## the gas-phase ligand exchange PtH(CH3)(cod) + BH3 → PtH2(cod) + BH2CH3, cod: 1,5-cyclooctadiene
ωB97X-D3(BJ) results
internuclear separation of the reacting Pt–C bond in the first reactant: 2.06 Å
Mayer bond order in reactant 1 of the Pt–C bond involved in the reaction: 0.91
Pt Hirshfeld charge (first reactant): 0.27 e
r(B-H) for the reacting bond of reactant 2: 1.20 Å
Mayer bond order of the reacting B-H bond in the second reactant: 0.98
Hirshfeld charge of the boron atom in the second reactant: 0.18 e